Simulation summary

DFT-r2SCAN run on B2 CuPd (No. 221) finished: density of states within about 0.2 eV of the Fermi level = 0.575 states/eV per atom, mean Fermi velocity = 4.231 10⁵ m/s, shear modulus (Hill average) = 50.58 GPa, Young's modulus (Hill average) = 138.2 GPa, elastic constant C11 = 197.7 GPa, elastic constant C12 = 160.6 GPa
DFT-PBEsol run on Li2PdSb (F-43m), on the lattice of Li2PdAl finished: density of states within about 0.2 eV of the Fermi level = 0.268 states/eV per atom, mean Fermi velocity = 8.872 10⁵ m/s
DFT (LDA) run on bcc elemental sodium, at a pressure of 2 GPa finished: density of states within about 0.2 eV of the Fermi level = 0.396 states/eV per atom, mean Fermi velocity = 11.35 10⁵ m/s, shear modulus (Hill average) = 4.67 GPa, Young's modulus (Hill average) = 12.82 GPa, elastic constant C11 = 18.77 GPa, elastic constant C12 = 15.96 GPa [lab value: Na (Im-3m) at ambient pressure: shear modulus = 2.53 GPa, C12 = 6.22 GPa (single crystal, 299 K, low reliability); Na (bcc, Im-3m) at ambient pressure: Young's modulus = 6.8 GPa; Na (cubic, Im-3m) at ambient pressure: C11 = 7.39 GPa (single crystal, 299 K)]
DFT (LDA) run on MoAg (No. 129), lattice fixed to that of WMo finished: density of states within about 0.2 eV of the Fermi level = 0.742 states/eV per atom, mean Fermi velocity = 4.013 10⁵ m/s